r2SCAN+rVV10 gives Th₃O₄S₂ (I4/mmm, #139) a magnetic moment per atom of 0.00 μB/atom. r2SCAN+rVV10 gives Th₂NF₅ (I4₁/amd, #141) a magnetic moment per atom of 0.00 μB/atom. r2SCAN gives NaNO₂ (P-42₁m, #113) a magnetic moment per atom of 0.00 μB/atom. HSE06 gives BeCO₃ (P2₁, #4) a magnetic moment per atom of 0.00 μB/atom. r2SCAN+rVV10 gives alpha-Bi₂Pd a magnetic moment per atom of 0.00 μB/atom. r2SCAN+U predicts that V₄Mn₃GdO₁₂ (Im-3, #204) has a magnetic moment per atom of 0.65 μB/atom. r2SCAN gives BaIr2B2C (I4/mmm) a magnetic moment per atom of 0.05 μB/atom. r2SCAN+rVV10 predicts that Tl₂Cd₃C₄N₈ (P-3m1, #164) has a magnetic moment per atom of 0.00 μB/atom. r2SCAN predicts that Rh₃UB₂ (P6/mmm, #191) has a magnetic moment per atom of 0.00 μB/atom. PBE gives RhSbO₄ (I4₁md, #109) a magnetic moment per atom of 0.00 μB/atom. r2SCAN+rVV10 predicts that Os3C4O4Br8 (P-1) has a magnetic moment per atom of 0.00 μB/atom. r2SCAN predicts that Co₅Fe₂Ti (I4/mmm, #139) has a magnetic moment per atom of 1.70 μB/atom. r2SCAN predicts that CuBrCl (Cm, #8) has a magnetic moment per atom of 0.00 μB/atom. vdW-DF3-opt2 predicts that Hg2TiI6 (P-1) has a magnetic moment per atom of 0.00 μB/atom. r2SCAN gives CrUC₂ (Pnma, #62) a magnetic moment per atom of 0.00 μB/atom. r2SCAN gives SnLaLi (P6₃/mmc, #194) a magnetic moment per atom of 0.00 μB/atom.